Calculated properties

Within vdW-DF3-opt1, the (100) face of thallium indium bromide (Tl4InBr5) (space group I4/m, no. 87) (film thickness 15.5 Å) is found to have an electron affinity of 3.41 eV. A freestanding sheet of Ga2SeS was studied in r²SCAN+D4, where its electron affinity equals 3.59 eV.